Computed values

Formula & Symmetry & Theory & Result \\
\hline
Ca5CuAg4 & P4/mmm & DFT-r2SCAN & mean Bader basin volume (Ca) 15.1 Å³; mean Bader basin volume (Cu) 31.0 Å³; mean Bader basin volume (Ag) 34.5 Å³ \\
LaCrRuO6 & P-1 & r2SCAN+U & mean Bader basin volume (La) 19.1 Å³; mean Bader basin volume (Cr) 6.8 Å³; mean Bader basin volume (Ru) 9.8 Å³; mean Bader basin volume (O) 13.5 Å³ \\
SrPt3Ge2 & P6/mmm & DFT-r2SCAN & mean Bader basin volume (Sr) 17.9 Å³; mean Bader basin volume (Pt) 21.9 Å³; mean Bader basin volume (Ge) 14.2 Å³ \\
Au2InAl & R-3m & DFT-r2SCAN & mean Bader basin volume (Au) 25.4 Å³; mean Bader basin volume (In) 19.5 Å³; mean Bader basin volume (Al) 6.8 Å³ \\
Ba2PtIn & Cm & r2SCAN+rVV10 & mean Bader basin volume (Ba) 46.5 Å³; mean Bader basin volume (Pt) 34.9 Å³; mean Bader basin volume (In) 34.9 Å³ \\
CaMnRuO6 & P312 & r2SCAN+U & mean Bader basin volume (Ca) 12.2 Å³; mean Bader basin volume (Mn) 6.5 Å³; mean Bader basin volume (Ru) 9.4 Å³; mean Bader basin volume (O) 13.5 Å³ \\
ScInAl & P-6m2 & DFT-r2SCAN & mean Bader basin volume (Sc) 13.1 Å³; mean Bader basin volume (In) 29.8 Å³; mean Bader basin volume (Al) 18.1 Å³ \\
CrMnFeAs & F-43m & DFT-r2SCAN & mean Bader basin volume (Cr) 10.9 Å³; mean Bader basin volume (Mn) 11.3 Å³; mean Bader basin volume (Fe) 11.8 Å³; mean Bader basin volume (As) 16.9 Å³ \\
YMgInSn & Pmmm & DFT-r2SCAN & mean Bader basin volume (Y) 17.7 Å³; mean Bader basin volume (Mg) 8.8 Å³; mean Bader basin volume (In) 33.5 Å³; mean Bader basin volume (Sn) 37.0 Å³ \\
CrMn3 & P-4m2 & DFT-r2SCAN & mean Bader basin volume (Cr) 14.5 Å³; mean Bader basin volume (Mn) 14.8 Å³ \\
CaCu2GeSe4 & I-42m & DFT-r2SCAN & mean Bader basin volume (Ca) 15.8 Å³; mean Bader basin volume (Cu) 16.2 Å³; mean Bader basin volume (Ge) 16.0 Å³; mean Bader basin volume (Se) 31.9 Å³ \\
Pt3Cd & Cmmm & DFT-r2SCAN & mean Bader basin volume (Pt) 16.9 Å³; mean Bader basin volume (Cd) 13.3 Å³ \\
LuTaB4 & Immm & DFT-r2SCAN & mean Bader basin volume (Lu) 11.2 Å³; mean Bader basin volume (Ta) 12.5 Å³; mean Bader basin volume (B) 8.8 Å³ \\
Ta5Mo2 & C2/m & DFT-r2SCAN & mean Bader basin volume (Ta) 16.9 Å³; mean Bader basin volume (Mo) 18.1 Å³ \\
Li2CeSc2Se6 & C2/m & DFT-r2SCAN & mean Bader basin volume (Li) 4.0 Å³; mean Bader basin volume (Ce) 19.0 Å³; mean Bader basin volume (Sc) 10.8 Å³; mean Bader basin volume (Se) 35.4 Å³ \\
C18H12N2S2 & C2 & r2SCAN+rVV10 & mean Bader basin volume (C) 10.9 Å³; mean Bader basin volume (H) 6.4 Å³; mean Bader basin volume (N) 16.8 Å³; mean Bader basin volume (S) 24.5 Å³ \\
CsLiOs2O8 & C2/m & DFT-r2SCAN & mean Bader basin volume (Cs) 35.7 Å³; mean Bader basin volume (Li) 3.1 Å³; mean Bader basin volume (Os) 13.7 Å³; mean Bader basin volume (O) 17.5 Å³ \\
Ba3ThZr2O9 & P-3m1 & DFT-r2SCAN & mean Bader basin volume (Ba) 24.1 Å³; mean Bader basin volume (Th) 17.0 Å³; mean Bader basin volume (Zr) 9.9 Å³; mean Bader basin volume (O) 14.9 Å³ \\
Cs6YTe4 & P63mc & r2SCAN+rVV10 & mean Bader basin volume (Cs) 47.4 Å³; mean Bader basin volume (Y) 18.9 Å³; mean Bader basin volume (Te) 64.1 Å³ \\
Nb6WIn & Pm-3 & DFT-r2SCAN & mean Bader basin volume (Nb) 16.9 Å³; mean Bader basin volume (W) 22.4 Å³; mean Bader basin volume (In) 21.1 Å³ \\
C6H15AgF6N3P & P-1 & r2SCAN+rVV10 & mean Bader basin volume (Ag) 20.8 Å³; mean Bader basin volume (C) 7.1 Å³; mean Bader basin volume (P) 2.2 Å³; mean Bader basin volume (N) 12.9 Å³; mean Bader basin volume (H) 5.1 Å³; mean Bader basin volume (F) 14.5 Å³ \\
Rb2NaSrCl5 & Cmc21 & r2SCAN+rVV10 & mean Bader basin volume (Rb) 27.8 Å³; mean Bader basin volume (Na) 9.8 Å³; mean Bader basin volume (Sr) 18.9 Å³; mean Bader basin volume (Cl) 37.1 Å³ \\
Mg2In3Ga2 & P-1 & DFT-r2SCAN & mean Bader basin volume (Mg) 7.7 Å³; mean Bader basin volume (In) 29.2 Å³; mean Bader basin volume (Ga) 27.4 Å³ \\
Li2SnP6O18 & P1 & DFT-r2SCAN & mean Bader basin volume (Li) 3.4 Å³; mean Bader basin volume (Sn) 9.4 Å³; mean Bader basin volume (P) 2.9 Å³; mean Bader basin volume (O) 17.1 Å³ \\
Pd3Cu2Au4 & C2/m & DFT-r2SCAN & mean Bader basin volume (Pd) 15.3 Å³; mean Bader basin volume (Cu) 11.3 Å³; mean Bader basin volume (Au) 17.5 Å³ \\
Zr6ZnAl & P4/mmm & DFT-r2SCAN & mean Bader basin volume (Zr) 19.8 Å³; mean Bader basin volume (Zn) 22.9 Å³; mean Bader basin volume (Al) 24.3 Å³ \\
HfMnAs & Pnma & DFT-r2SCAN & mean Bader basin volume (Hf) 14.4 Å³; mean Bader basin volume (Mn) 13.0 Å³; mean Bader basin volume (As) 20.4 Å³ \\
Ca2Pt4InSn3 & P-4m2 & DFT-r2SCAN & mean Bader basin volume (Ca) 14.9 Å³; mean Bader basin volume (Pt) 27.5 Å³; mean Bader basin volume (In) 19.6 Å³; mean Bader basin volume (Sn) 21.1 Å³ \\
Ge2SiO6 & C2/c & DFT-r2SCAN & mean Bader basin volume (Ge) 7.7 Å³; mean Bader basin volume (Si) 2.8 Å³; mean Bader basin volume (O) 18.8 Å³ \\
Fr3AmSb2O6 & P-3m1 & DFT-r2SCAN & mean Bader basin volume (Fr) 38.6 Å³; mean Bader basin volume (Am) 18.1 Å³; mean Bader basin volume (Sb) 28.3 Å³; mean Bader basin volume (O) 16.3 Å³ \\
Ba2Pt3AuIn4 & P-4m2 & DFT-r2SCAN & mean Bader basin volume (Ba) 26.3 Å³; mean Bader basin volume (Pt) 29.3 Å³; mean Bader basin volume (Au) 26.4 Å³; mean Bader basin volume (In) 20.9 Å³ \\
Ba2RuH6 & Fm-3m & DFT-r2SCAN & mean Bader basin volume (Ba) 26.3 Å³; mean Bader basin volume (Ru) 17.2 Å³; mean Bader basin volume (H) 9.9 Å³ \\